{"compound": "ordered Ba0.5Ca0.5O", "space_group": "P4/mmm", "method": "RPA@r2SCAN", "remark": "doubtful: the cell and its end members may not have kept one structure", "energy of mixing from BaO and CaO in the Fm-3m structure [meV/atom]": 198.9}